Calculated properties

Calculations on Pt2S2SeTe [Pm] with r2SCAN+D3(BJ) yield a density of states N(E) averaged over approximately E<sub>F</sub> ± 0.4 eV of 0.221 states/eV per atom.

With r2SCAN+rVV10, we obtain for Co<sub>4</sub>Mn<sub>3</sub>Fe intermetallic [No. 229] a density of states N(E) averaged over approximately E<sub>F</sub> ± 0.4 eV of 0.661 states/eV per atom, a spin polarisation near the Fermi level of 53.50 %, a highest spin magnetic moment among all atomic sites of 3.059 Bohr magnetons and a mixing energy relative to CoFe and CoMn in the Pm-3m structure of -10.90 meV/atom.

Calculations on Hf<sub>6</sub>Mo<sub>3</sub>TlIn<sub>2</sub> intermetallic [No. 65] with r2SCAN yield a density of states N(E) averaged over approximately E<sub>F</sub> ± 0.4 eV of 0.513 states/eV per atom, a highest Gamma-point phonon wavenumber of the calculated cell of 213.2 cm⁻¹ and a mixing energy relative to Hf<sub>2</sub>MoIn and Hf<sub>2</sub>MoTl in the P4/mmm structure of 1.174 meV/atom.

Calculations on the tantalum niobium titanium carbide Ta<sub>2</sub>Nb<sub>3</sub>TiC<sub>6</sub> [No. 156] with HSE06 yield a density of states N(E) averaged over approximately E<sub>F</sub> ± 0.4 eV of 0.275 states/eV per atom.